Calculated properties

Within r2SCAN+rVV10 with HSE06 band edges, the 2D heterostructure platinum ditelluride/tungsten disulfide (remark: this method failed a lab check: barrier for holes) is found to have a barrier height for holes going from WS<sub>2</sub> to PtTe<sub>2</sub> of -1.26 eV. Within r2SCAN+rVV10 with HSE06 band edges, the 2D heterostructure platinum dioxide/tin disulfide (remark: this method failed a lab check: barrier for holes) is found to have a barrier height for holes going from SnS<sub>2</sub> to PtO<sub>2</sub> of 0.782 eV. MoO3 on GaSe was studied in r2SCAN+rVV10 with HSE06 band edges (remark: unreliable, as it has next to no gap; this method failed a lab check: barrier for holes), where its barrier height for holes going from GaSe to MoO<sub>3</sub> equals 2.37 eV. Within r2SCAN+rVV10 with HSE06 band edges, ZrNBr on MoO3 (remark: unreliable, as it has next to no gap; this method failed a lab check: barrier for holes) is found to have a barrier height for holes going from MoO<sub>3</sub> to ZrNBr of -2.40 eV.